Computed values

crystal & symmetry & system & functional & calculated smallest valence-to-conduction band gap at the same k-point [eV] & experimental value \\
\hline
germania(110) surface & #20 & 4.4-Å-thick slab & HSE06@PBE & 5.459 & bulk GeO2 (rutile, P42/mnm): band gap = 4.68 eV \\